First-principles data

tetragonal Ir4Mg3Zr in P4/mmm, #123 by r2SCAN meta-GGA → resistivity from phonons at 300 K (in the basal plane) 4.804 μΩ cm, resistivity from phonons at 300 K (along c) 4.071 μΩ cm, electron-phonon coupling constant λ 0.153, electrons' mean free path at 300 K 26.10 nm